In₅As₂Sb₃ [C2/m, no. 12]
functional: HSE06
density of states within about 0.4 eV of the Fermi level: 0.416 states/eV per atom

LaFeRuGe₂ [I4̄m2, no. 119], neutral Cᵢ defect, 25-atom supercell
functional: r²SCAN
density of states within about 0.4 eV of the Fermi level: 0.575 states/eV per atom

1T'-WTe₂ [P2₁/m, no. 11]
functional: optPBE-vdW
density of states within about 0.4 eV of the Fermi level: 0.267 states/eV per atom

CoPdAs₆ [C2/m, no. 12], neutral Va_As defect (site 2 of 4), 32-atom supercell
functional: r²SCAN
density of states within about 0.4 eV of the Fermi level: 0.323 states/eV per atom

PdAl₂ [Pnma, no. 62], Ag_Pd defect, 1 of 8 replaced
functional: r²SCAN
density of states within about 0.4 eV of the Fermi level: 0.227 states/eV per atom

Hf4RhCu [P4/mmm]
functional: HSE06
density of states within about 0.4 eV of the Fermi level: 0.493 states/eV per atom

Ca₈Ir₈SO₂₇ [C2, no. 5]
functional: mBEEF
density of states within about 0.4 eV of the Fermi level: 0.695 states/eV per atom

Ti₃NbAl₂C₂ [P3m1, no. 156], neutral Nb_Ti defect (site 3 of 3), 32-atom supercell
functional: rSCAN
density of states within about 0.4 eV of the Fermi level: 0.335 states/eV per atom

Pt₂Pd₃ [I4/mmm, no. 139], neutral Va_Pd defect (next to 8 Pd and 4 Pt), 25-atom supercell
functional: PBEsol
density of states within about 0.4 eV of the Fermi level: 1.581 states/eV per atom

Mg₃IrZn₈ [P3m1, no. 156], Mn_Mg defect (next to 4 Mg and 12 Zn), 1 of 9 replaced
functional: vdW-DF
density of states within about 0.4 eV of the Fermi level: 0.258 states/eV per atom
spin polarisation near the Fermi level: -20.52 %
net spin moment of the cell: 2.26 μB
largest spin moment on one atom: 3.317 μB

δ-MoN [P6₃mc, no. 186], Sc_Mo defect (site 1 of 2), 1 of 16 replaced
functional: HSE06
density of states within about 0.4 eV of the Fermi level: 0.330 states/eV per atom

Hf₂Nb₂VC₅ [R3m, no. 160], Ti_V defect, 1 of 4 replaced
functional: r2SCAN+SOC
density of states within about 0.4 eV of the Fermi level: 0.317 states/eV per atom

Nb3Au2 [I4/mmm], Ir substituting for Au, 25% Ir
functional: r²SCAN
density of states within about 0.4 eV of the Fermi level: 0.702 states/eV per atom

NbTi₃O₈ [Pmm2, no. 25], neutral Tiᵢ defect, 24-atom supercell
functional: HSEsol
density of states within about 0.4 eV of the Fermi level: 0.343 states/eV per atom

TiVMoCo [P4mm, no. 99], Au_Co defect, 1 of 8 replaced
functional: r2SCAN+rVV10
density of states within about 0.4 eV of the Fermi level: 0.897 states/eV per atom

SrScP [P4/nmm, no. 129], Cl_P defect, 1 of 8 replaced
functional: r²SCAN
density of states within about 0.4 eV of the Fermi level: 0.762 states/eV per atom

La₈Ru₃Pt₂ [P1̄, no. 2], neutral Va_Ru defect (6-fold site), 26-atom supercell
functional: r²SCAN
density of states within about 0.4 eV of the Fermi level: 0.769 states/eV per atom

LaRhPdSbAs [P4/nmm]
functional: r²SCAN
density of states within about 0.4 eV of the Fermi level: 0.410 states/eV per atom

AgCu₃Au₄Sn₄ [C2/m, no. 12]
functional: HSE06
density of states within about 0.4 eV of the Fermi level: 0.256 states/eV per atom

Ta₃NbC₅ [Cm, no. 8]
functional: PBEsol
density of states within about 0.4 eV of the Fermi level: 0.382 states/eV per atom
energy of mixing from Ta4C5 and Nb4C5 in the I4/m structure: 0.081 meV/atom

1T-HfTe₂, Se_Te defect, 1 of 18 replaced
functional: r2SCAN+D3(BJ)
density of states within about 0.4 eV of the Fermi level: 0.188 states/eV per atom

Mg₄Pd₅Bi₄ [R3m, no. 160], neutral Va_Bi defect (site 4 of 4), 52-atom supercell
functional: PBEsol
density of states within about 0.4 eV of the Fermi level: 0.353 states/eV per atom

MnCo₂Al [P4/mmm, no. 123], Si_Al defect, 1 of 8 replaced
functional: HSE06
density of states within about 0.4 eV of the Fermi level: 0.514 states/eV per atom
spin polarisation near the Fermi level: -25.72 %
net spin moment of the cell: 40.78 μB
largest spin moment on one atom: 3.524 μB

Ta₂Nb₃C₂N₃ [P3m1, no. 156], neutral Cᵢ defect, 40-atom supercell
functional: optB88-vdW
density of states within about 0.4 eV of the Fermi level: 0.299 states/eV per atom